Within HSE06, a Ge vacancy near the interface of GeO2 on Ge(001) (3.5 Å into the Ge from interface 1, at a site bonded to 4 Ge) (remark: one site in one model; one charge is only metastable; not converged with the cell's size; this method missed its lab check) is found to have a transition level above valence band of Ge (-2/-3) of 0.78 eV, a transition level below conduction band of Ge (-2/-3) of -0.12 eV, a transition level above valence band of amorphous GeO2 (-2/-3) of 4.32 eV and a transition level below conduction band of amorphous GeO2 (-2/-3) of 0.86 eV.